Calculated properties

- ordered Mg0.8Zn0.2Se (space group I-4), temperature: 600, bands: hse06, carriers: electrons, doping: 19: r2SCAN's bands fitted to HSE06's (with spin-orbit coupling) HSE06 band gap of the underlying bands, including spin–orbit coupling 3.28 eV
- Si3As4 (space group P-43m): r2SCAN's bands fitted to HSE06's (with spin-orbit coupling) HSE06 band gap of the underlying bands, including spin–orbit coupling 0.88 eV
- Ag2MgSiSe4 (space group I-4), temperature: 600, bands: hse06, carriers: electrons, doping: 19: r2SCAN's bands fitted to HSE06's (with spin-orbit coupling) HSE06 band gap of the underlying bands, including spin–orbit coupling 2.15 eV
- ScB3O6 (space group C2): r2SCAN's bands fitted to HSE06's (with spin-orbit coupling) HSE06 band gap of the underlying bands, including spin–orbit coupling 6.20 eV
- ottemannite Sn2S3 (space group Pnma), temperature: 300, bands: hse06, carriers: electrons, doping: 19: r2SCAN's bands fitted to HSE06's (with spin-orbit coupling) HSE06 band gap of the underlying bands, including spin–orbit coupling 1.05 eV
- sulvanite Cu3NbTe4, temperature: 600, bands: hse06, carriers: holes, doping: 19: r2SCAN's bands fitted to HSE06's (with spin-orbit coupling) HSE06 band gap of the underlying bands, including spin–orbit coupling 1.46 eV
- ordered MgTe0.8S0.2 (space group I-4), temperature: 900, bands: hse06, carriers: electrons, doping: 19: r2SCAN's bands fitted to HSE06's (with spin-orbit coupling) HSE06 band gap of the underlying bands, including spin–orbit coupling 3.05 eV
- PtGeSe (space group Pca21): r2SCAN's bands fitted to HSE06's (with spin-orbit coupling) HSE06 band gap of the underlying bands, including spin–orbit coupling 0.91 eV
- Ag2In2SiSe6 (space group Cc): r2SCAN's bands fitted to HSE06's (with spin-orbit coupling) HSE06 band gap of the underlying bands, including spin–orbit coupling 1.41 eV
- SrZnB2O5 (space group C2): r2SCAN's bands fitted to HSE06's (with spin-orbit coupling) HSE06 band gap of the underlying bands, including spin–orbit coupling 5.53 eV
- Mg2Ge3O8 (space group C2/m): r2SCAN's bands fitted to HSE06's (with spin-orbit coupling) HSE06 band gap of the underlying bands, including spin–orbit coupling 5.32 eV
- Mg3ZnSe4 (space group Pmn21), temperature: 900, bands: hse06, carriers: holes, doping: 19: r2SCAN's bands fitted to HSE06's (with spin-orbit coupling) HSE06 band gap of the underlying bands, including spin–orbit coupling 3.26 eV
- HgCd2Se2S (space group Cmc21): r2SCAN's bands fitted to HSE06's (with spin-orbit coupling) HSE06 band gap of the underlying bands, including spin–orbit coupling 1.11 eV
- Mg2CdSeS2 (space group Cmc21): r2SCAN's bands fitted to HSE06's (with spin-orbit coupling) HSE06 band gap of the underlying bands, including spin–orbit coupling 3.36 eV
- Hg4BeIn2Te8 (space group I-4m2): r2SCAN's bands fitted to HSE06's (with spin-orbit coupling) HSE06 band gap of the underlying bands, including spin–orbit coupling 0.90 eV
- Bi2TeS2 (space group R-3m), temperature: 600, bands: hse06, carriers: electrons, doping: 19: r2SCAN's bands fitted to HSE06's (with spin-orbit coupling) HSE06 band gap of the underlying bands, including spin–orbit coupling 0.49 eV
- ZnIn2Te4 (space group I-4), temperature: 600, bands: hse06, carriers: holes, doping: 19: r2SCAN's bands fitted to HSE06's (with spin-orbit coupling) HSE06 band gap of the underlying bands, including spin–orbit coupling 1.41 eV
- Ag2MgSiTe4 (space group I-42m): r2SCAN's bands fitted to HSE06's (with spin-orbit coupling) HSE06 band gap of the underlying bands, including spin–orbit coupling 1.19 eV
- Ba3(BO3)As (space group P63/mmc): r2SCAN's bands fitted to HSE06's (with spin-orbit coupling) HSE06 band gap of the underlying bands, including spin–orbit coupling 2.25 eV
- Ca2P2Se6 (space group P21/c): r2SCAN's bands fitted to HSE06's (with spin-orbit coupling) HSE06 band gap of the underlying bands, including spin–orbit coupling 3.16 eV
- β-PbTeO3: r2SCAN's bands fitted to HSE06's (with spin-orbit coupling) HSE06 band gap of the underlying bands, including spin–orbit coupling 3.53 eV
- Mg3In2Se6 (space group R-3m), temperature: 600, bands: hse06, carriers: electrons, doping: 19: r2SCAN's bands fitted to HSE06's (with spin-orbit coupling) HSE06 band gap of the underlying bands, including spin–orbit coupling 1.44 eV
- Bi2In4S9 (space group P-3c1): r2SCAN's bands fitted to HSE06's (with spin-orbit coupling) HSE06 band gap of the underlying bands, including spin–orbit coupling 1.68 eV
- Zn3Mo2O9 (space group P21/m): r2SCAN's bands fitted to HSE06's (with spin-orbit coupling) HSE06 band gap of the underlying bands, including spin–orbit coupling 4.50 eV